Simulation summary

formula & symmetry & theory & Bader partial charge averaged over La sites [e] & Bader partial charge averaged over Bi sites [e] & Bader partial charge averaged over Te sites [e] \\
\hline
La4BiTe3 & Cmmm & r2SCAN+rVV10 & 1.51 & -1.65 & -1.47 \\